Computed values

* SiO2, recoiling Si atom, α-quartz phase, one run, 42.8 eV primary knock-on atom with 4 bonds to O, 180 atoms, T = 0 K, initial velocity along [0.5 0.5 -1 -0.51] at 36° to one of its bond vectors, aimed 0.7 Å off the O atom 3.4 Å ahead: r2SCAN molecular dynamics final N_vac(O) 0.00, final N_vac(Si) 1, residual misplaced atom count (interstitial, shifted or anti-site) 9, number of replacement atoms (excluding antisites) 0.00, final displacement of the primary knock-on atom 3.3 Å